DFT results

We ran r2SCAN on an O atom (neighbours In at 2.10 Å (which has 5 O), In at 2.15 Å (3 O), In at 2.20 Å (6 O); 3.15 Å from the defect) at an O vacancy (charge 0; the missing O was bonded to 3 In; nearest metals In at 1.6 Å, In at 2.0 Å, In at 2.4 Å, Zn at 3.1 Å and In at 3.5 Å) in amorphous In-Zn-O with In:Zn = 2:1 (remark: not checked against measurements; a learned potential made the glass; with the core hole its sign may differ) and found that its O 1s BE shift (initial state only) vs. mean O BE of the defect-free film is 0.08 eV and its O 1s binding energy shift in the initial-state approximation, relative to the same atom without the defect is 0.72 eV. When the Si(GeH3)2(OH)-GeH3 + OH⁻ + N(CH3)4⁺ reaction (aqueous, Si-Ge cleavage, SiGe cluster model) (1 M pre-complexed etchant, +3 explicit H2O, associative route) is calculated with ωB97M-V/SMD//B3LYP-D4 (remark: this method missed its lab check; ωB97M-V's barriers for Ge and SiGe are far above those from measured etch rates), the overall free-energy barrier ΔG‡ (25 °C, largest climb from the reactants or any earlier minimum) is 56.0 kJ mol⁻¹ and the log10 of the reaction rate per bond in 1/s from the Eyring equation at 25 °C with the preassociated etchant complex at 1 M is 3.0. When an O atom (neighbours Ga at 1.97 Å (which has 4 O), Ga at 2.10 Å (5 O), In at 2.12 Å (6 O), In at 2.23 Å (7 O); 1.89 Å from the defect) at an O vacancy (charge +2; the missing O was bonded to 2 In and 1 Ga; nearest metals Ga at 2.0 Å, In at 2.3 Å, In at 2.5 Å, Ga at 2.7 Å and In at 3.0 Å) in amorphous In-Ga oxide (In:Ga = 2:1) (1 eV broadening, energy scale calibrated to ZnO's measured peak) is calculated with r²SCAN with half a core hole (remark: not checked against measurements; a learned potential made the glass), the peak absorption cross section at the oxygen K edge (1st peak out of 2) is 1.26 Mb and the O K-edge absorption cross section at the 2nd of 2 peaks is 0.86 Mb. We ran PBE0-D3(BJ)//ωB97X-D3(BJ) on the gas-phase ion-pair formation e⁻ + AsMe2(NHtBu) → AsMe(NHtBu)⁺ + CH3⁻ + e⁻ (remark: not checked against measurements) and found that its thermochemical reaction threshold ΔE(0 K) is 8.93 eV. We ran HSE06 + one-dimensional multiphonon theory on Ge on Y's site in cubic Y2O3 (space group Ia-3) (on the Y site with 6 O neighbours at a mean 2.28 Å, net spin 0 μB at charge +1 and 1 μB at charge 0) (remark: one charge is never the lowest (negative U); the carrier changes its orbital on the way; one vibration describes it poorly; from an extrapolated curve; near or past the s-wave limit, so it only shows fast capture; such values missed their lab check badly, and real capture can be far faster) and found that its direct MPE electron capture cross section at 300 K (initial charge +1) is 2e-13 cm², its direct MPE electron capture cross section at 150 K (initial charge +1) is 3.4e-13 cm², its direct MPE electron capture cross section at 450 K (initial charge +1) is 1.6e-13 cm², its direct multiphonon electron capture coefficient at 300 K for the defect in charge state +1 is 3.3e-06 cm³/s and its apparent activation energy for thermally activated electron capture, from σn(T) near 300 K, capture at charge +1 is -0.02 eV. When an interstitial H atom in α-beryllium oxide (M_tot = 1 μ_B at q = 0, M_tot = 0 μ_B at q = -1) is calculated with r²SCAN + one-dimensional multiphonon theory with HSE06 coupling (remark: one charge is never the lowest (negative U); such values missed their lab check badly, and real capture can be far faster), the direct MPE electron capture cross section at 300 K (initial charge 0) is 1.3e-17 cm². When the Hf–Ga complex (Hf_Al–Ga_Al) in 2H-aluminum nitride (charge 0, spin 1/2, about C1 symmetry, nucleus: Ga with 4 N at 1.93 to 1.95 Å, part of the defect, 3.14 Å from the atom with the most spin) is calculated with PBEsol on HSE06 geometries (remark: rough, as it's sensitive to the k-mesh; the isotropic part lacks core polarization), the A_iso(⁶⁹Ga) is -13.0 MHz and the axial hyperfine coupling constant b of ⁶⁹Ga (with A∥ = a + 2b) is -1.03 MHz. When the N–Al complex (N_O–Al_Ti) in anatase titanium dioxide (space group I41/amd) (charge +1, spin 1/2, about Cs symmetry, nucleus: Ti with 6 O at 1.82 to 2.16 Å, 3.13 Å from the atom with the most spin) is calculated with r²SCAN on HSE06 geometries (remark: in a test radical the isotropic part was over 25% off the all-electron value), the isotropic HFCC of titanium-47 is 1.62 MHz and the axial component of the ⁴⁷Ti hyperfine tensor, (A∥ − a_iso)/2 is 0.14 MHz. When Ag on the Zr site in monoclinic zirconia (space group P21/c) (M_tot = 0 μ_B at q = -1, M_tot = 1 μ_B at q = -2) is calculated with HISS, the ΔQ (-1/-2) is 3.19 amu^½ Å and the maximum displacement of any atom between the q = -1 and q = -2 geometries is 0.26 Å. We ran HSE06 on Li on Zn's site next to interstitial F in InGaZnO4 (space group P2/m) (with its cations ordered, net spin 1 μB at charge -1 and 0 μB at charge -2) (remark: the pair isn't bound at some charges; from an extrapolated curve; such barriers missed their lab check, and real ones can be far lower) and found that its classical hole capture barrier at charge -2 from the configuration coordinate diagram is 0.12 eV. When the recoil ejection of Ga from the surface of clean In0.5Ga0.5As(110) (Ga held by 3 Ga-As bonds to the surface, 0.84 Å below the outermost atom, knocked at 50° to the outward normal with a random open azimuth, 11.49 eV recoil, single trajectory, 1.46 nm² slab cell, 0 K) is calculated with r²SCAN molecular dynamics, the sphere-integrated magnetic moment on the Ga after 117.13 fs is 0.00 μ_B, the sphere-integrated magnetic moment on the Ga after 137.31 fs is 0.00 μ_B, the sphere-integrated magnetic moment on the Ga after 164.89 fs is 0.03 μ_B and the sphere-integrated magnetic moment on the Ga after 193.82 fs is 0.14 μ_B. When the Zr–La complex (Zr_Al–La_Al) in alpha-alumina (charge 0, spin 1/2, about C3 symmetry, nucleus: Zr with 6 O at 2.08 to 2.13 Å, part of the defect and with the most spin) is calculated with PBEsol on HSE06 geometries, the atomic spin population (Voronoi partitioning) is 0.551 electrons.